compound  space group  method  result
CaZnAl  Pnma  r2SCAN  α_sol (flat surface) 39 %; plasmonic figure of merit −ε′/ε″ at 350 nm 0.69; reflectance at 350 nm 59 %; T_vis (daylight, 10 nm thick film) 20 %; reflectance contrast between polarisations at 350 nm 12 points
antiperovskite SrPt3P  -  r2SCAN+rVV10  α_sol (flat surface) 45 %; plasmonic figure of merit −ε′/ε″ at 633 nm 0.00; reflectance at 633 nm 56 %